Computed values

LDA gives Ni2YZn4 (space group I4/mmm) a density of states within about 0.2 eV of the Fermi energy of 0.494 states/eV per atom. GGA-PBEsol gives a (010)-oriented Au2NbTa surface (space group Cmm2) (8.4 Å film) a density of states within about 0.2 eV of the Fermi energy of 0.732 states/eV per atom. TASK predicts that a (11-20)-oriented CoNi2PtSi5 surface (space group P3m1) (7.5 Å film) has a density of states within about 0.2 eV of the Fermi energy of 0.368 states/eV per atom. LDA gives C8La (space group P6/mmm) a density of states within about 0.2 eV of the Fermi energy of 0.192 states/eV per atom. HSE predicts that a (100)-oriented orthorhombic IrV surface (5.8 Å film) has a density of states within about 0.2 eV of the Fermi energy of 0.521 states/eV per atom. r²SCAN predicts that MnTi4Zr (space group C2/m) has a density of states within about 0.2 eV of the Fermi energy of 0.765 states/eV per atom. GGA-PBEsol predicts that As2InSr2 (space group Cmc21) (remark: doubtful) has a density of states within about 0.2 eV of the Fermi energy of 0.336 states/eV per atom. HSE gives the (110) surface of TiRu2Pt2Al3 (space group P4mm) (8.7 Å film) a density of states within about 0.2 eV of the Fermi energy of 0.338 states/eV per atom. GGA-PBEsol predicts that the (110) surface of Y2ScZn (space group P4mm) (4.8 Å film) has a density of states within about 0.2 eV of the Fermi energy of 1.454 states/eV per atom. GGA-PBEsol predicts that a (001)-oriented C2RuU2 surface (space group I4/mmm) (12.3 Å film) has a density of states within about 0.2 eV of the Fermi energy of 1.456 states/eV per atom and a highest spin magnetic moment among all atomic sites of 0.814 μ_B. HSE gives the (11-20) surface of SrAu3 (space group R-3m) (9.3 Å film) a density of states within about 0.2 eV of the Fermi energy of 0.235 states/eV per atom. HSE predicts that a (100)-oriented GeSi2Ti2V surface (space group Cmmm) (10.6 Å film) has a density of states within about 0.2 eV of the Fermi energy of 0.418 states/eV per atom. HSEsol predicts that a (10-10)-oriented Co2Fe2NiPt surface (space group P-3m1) (14.0 Å film) has a density of states within about 0.2 eV of the Fermi energy of 0.215 states/eV per atom, a spin polarisation of the electronic states near the Fermi level of 8.79 % and a highest spin magnetic moment among all atomic sites of 3.442 μ_B. r²SCAN predicts that a (110) thin film of AlGd (about 8 Å thick, with Ga for the outermost Al) has a density of states within about 0.2 eV of the Fermi energy of 0.585 states/eV per atom, a spin polarisation of the electronic states near the Fermi level of 34.25 % and a highest spin magnetic moment among all atomic sites of 7.013 μ_B. SOGGA predicts that a (10-11)-oriented Sc2Se surface (space group P63/mmc) (8.9 Å film) has a density of states within about 0.2 eV of the Fermi energy of 1.212 states/eV per atom. HSE gives the (010) surface of InAuAs2 (space group C2/m) (7.4 Å film) a density of states within about 0.2 eV of the Fermi energy of 0.328 states/eV per atom. r²SCAN+SOC predicts that CuPt5 (space group P4/mmm) has a density of states within about 0.2 eV of the Fermi energy of 1.350 states/eV per atom. LDA gives a (0001)-oriented AgPt8 surface (space group P-31m) (13.6 Å film) (remark: doubtful) a density of states within about 0.2 eV of the Fermi energy of 1.657 states/eV per atom. vdW-DF-C09 predicts that the (11-20) surface of AgCuZn2 (space group R-3m) (6.9 Å film) (remark: doubtful) has a density of states within about 0.2 eV of the Fermi energy of 0.401 states/eV per atom. GGA-PBEsol gives a (11-20) thin film of AgCuSr (about 11 Å thick, with Pd for the outermost Ag) (remark: doubtful) a density of states within about 0.2 eV of the Fermi energy of 0.351 states/eV per atom. GGA-PBEsol gives a (110)-oriented lutetium polonide surface (space group Fm-3m) (10.9 Å film) a density of states within about 0.2 eV of the Fermi energy of 0.930 states/eV per atom. MS1 predicts that the (10-10) surface of VMoP2 (space group P-3m1) (8.1 Å film) has a density of states within about 0.2 eV of the Fermi energy of 0.676 states/eV per atom. rev-vdW-DF2 gives a (001) thin film of AgIrMoW (about 10 Å thick (on the ordered crystal's own axes), with Nb for the outermost Mo) a density of states within about 0.2 eV of the Fermi energy of 0.725 states/eV per atom. r²SCAN gives the (101) surface of Ti4NiBi2 (space group I4/mcm) (10.8 Å film) a density of states within about 0.2 eV of the Fermi energy of 0.643 states/eV per atom, a spin polarisation of the electronic states near the Fermi level of 72.63 % and a highest spin magnetic moment among all atomic sites of 0.869 μ_B.